Simulation summary

Crystal, Symmetry, Case, Method, Result
tetragonal Ni5 Sb1 Ti1, "P4/mmm, No. 123", -, r2SCAN meta-GGA, formation energy per atom -0.24 eV per atom
C20H15ClN2O, P-1, -, r2SCAN+rVV10, electron m* at 3° relative to [10−1] 2.0 m_0; effective electron mass along a direction 13° from [010] 13 m_0; electron m* at 17° relative to [1−11] 41 m_0
trigonal H1 Tc2, "P-3m1, No. 164", -, r2SCAN meta-GGA, minimum Tc–H interatomic distance 2.00 Å
orthorhombic Ge1 Nb1 Zr1, "Pnma, No. 62", -, r2SCAN meta-GGA, formation energy per atom -0.76 eV per atom
trigonal Ac1 O6 Sb1 Zr1, "P-31c, No. 163", -, r2SCAN meta-GGA, volume per atom 15.2 Å3/atom
rhombohedral Gd3 O6 Sc1, "R-3, No. 148", -, r2SCAN meta-GGA, V_zz(Gd) -14.4 ×10²¹ V/m²; gadolinium electric field gradient (EFG) asymmetry parameter 0.27; Gd quadrupolar coupling constant C_Q (absolute value) 442 MHz; frequency of the uppermost Gd NQR line 224 MHz
trigonal Br9 K3 Mn2 Tl1, "P-3m1, No. 164", -, r2SCAN+U+rVV10, number of 3p electrons per potassium atom in filled states 6.0; occupied K 3p band centre relative to E_F -13.34 eV; number of 6s electrons per thallium atom in filled states 1.6; occupied Tl 6s band centre relative to E_F -4.35 eV; number of 6p electrons per thallium atom in filled states 1.2; number of 3d electrons per manganese atom in filled states 5.2
triclinic Cu1 F12 V2, "P-1, No. 2", -, r2SCAN+rVV10, spontaneous magnetization 0.065 T
CoPd5As, P4/mmm, -, r2SCAN meta-GGA, minimum Pd–As interatomic distance 2.49 Å; minimum Co–Pd interatomic distance 2.75 Å; NN Pd–Pd separation 2.75 Å
triclinic F1 Se1 Te1, "P-1, No. 2", -, r2SCAN+rVV10, number of 2p electrons per fluorine atom in filled states 5.6; occupied F 2p band centre relative to E_F -5.12 eV
rhombohedral C1 Mg2 Zr2, "R-3m, No. 166", -, r2SCAN meta-GGA, Zr quadrupolar coupling constant C_Q (absolute value) 27.2 MHz; frequency of the uppermost Zr NQR line 8.16 MHz; V_zz(C) 0.17 ×10²¹ V/m²; carbon electric field gradient (EFG) asymmetry parameter 0.00
Mo3CrB4, Imm2, -, r2SCAN meta-GGA, maximum spin moment within an atomic sphere 1.55 Bohr magnetons
orthorhombic Ag3 B6 I1 O10, "Pnma, No. 62", -, r2SCAN meta-GGA, formation energy per atom -2.01 eV per atom
AgVTeO6, P-31c, -, r2SCAN meta-GGA, "B/G 3.13; longitudinal elastic wave velocity (v_l) 4.69 km s⁻¹; transverse speed of sound 2.22 km s⁻¹; mean sound velocity v_m 2.49 km s⁻¹; T_Debye 319 K; κ_L,min 0.94 W/m·K"
triclinic C13H15NO4, "P-1, No. 2", -, r2SCAN+rVV10, 11 component of the elastic stiffness tensor in Voigt notation 16.0 GPa; 12 component of the elastic stiffness tensor in Voigt notation 7.1 GPa; 13 component of the elastic stiffness tensor in Voigt notation 8.1 GPa; 22 component of the elastic stiffness tensor in Voigt notation 27.4 GPa; 23 component of the elastic stiffness tensor in Voigt notation 9.9 GPa; 33 component of the elastic stiffness tensor in Voigt notation 26.2 GPa
BaMg2Ge2, I4/mmm, -, r2SCAN meta-GGA, 11 component of the elastic stiffness tensor in Voigt notation 111 GPa; 12 component of the elastic stiffness tensor in Voigt notation 14.9 GPa; 13 component of the elastic stiffness tensor in Voigt notation 27.3 GPa; 33 component of the elastic stiffness tensor in Voigt notation 76.8 GPa; 44 component of the elastic stiffness tensor in Voigt notation 48.1 GPa; 66 component of the elastic stiffness tensor in Voigt notation 35.2 GPa
tetragonal Ca2 In1 N1 Sb1, "P4/mmm, No. 123", -, r2SCAN meta-GGA, ħω_p 3.59 eV; RMS Fermi velocity 8.42 ×10⁵ m/s; ρλ 33.6 ×10⁻¹⁶ Ω m²; lowest plasma frequency ω_p 2.70 eV; max. plasma freq. 4.90 eV; product of bulk resistivity and mean free path (ρ_0λ) along the optimal axis 19.6 ×10⁻¹⁶ Ω m²
Pd2AuZn6, P-62m, -, r2SCAN meta-GGA, theoretical band-gap energy 0.00 eV
tetragonal Ag1 Cu1 F6 Pd1, "P42nm, No. 102", -, r2SCAN meta-GGA, silver site moment 0.23 Bohr magnetons; copper site moment 0.93 Bohr magnetons; palladium site moment -1.18 Bohr magnetons
orthorhombic Mg1 Te2 Zn1, "Pmn21, No. 31", -, r2SCAN+rVV10, Zn quadrupolar coupling constant C_Q (absolute value) 1.41 MHz; frequency of the uppermost Zn NQR line 0.408 MHz
orthorhombic Co1 Hf1 Zr2, "Pnma, No. 62", -, r2SCAN meta-GGA, Zr quadrupolar coupling constant C_Q (absolute value) 24.6 MHz; frequency of the uppermost Zr NQR line 7.21 MHz; V_zz(Co) 7.99 ×10²¹ V/m²; cobalt electric field gradient (EFG) asymmetry parameter 0.22; Co quadrupolar coupling constant C_Q (absolute value) 81.2 MHz; frequency of the uppermost Co NQR line 17.3 MHz
tetragonal Hf2 Rh2 Sn1, "P4/mbm, No. 127", Mössbauer hyperfine parameters of 119Sn, r2SCAN meta-GGA, "δ_IS (Sn, rel. to CaSnO3 or SnO2) 1.63 mm/s; Sn quadrupole splitting -0.73 mm/s; V_zz(Sn) 8.75 ×10²¹ V/m²; tin electric field gradient (EFG) asymmetry parameter 0.00"
orthorhombic As1 Pd1 Zr1, "Pmmn, No. 59", -, r2SCAN meta-GGA, interband imaginary permittivity ε″ at 3 eV 16; interband imaginary permittivity ε″ at 5 eV 9.6
tetragonal Fe1 Pd6 Pt1, "P4/mmm, No. 123", -, r2SCAN meta-GGA, absolute local spin moment on Fe including SOC 3.59 Bohr magnetons; absolute local spin moment on Pd including SOC 0.32 Bohr magnetons; absolute local spin moment on Pt including SOC 0.21 Bohr magnetons; net μ_spin (SOC) 5.51 μB per formula unit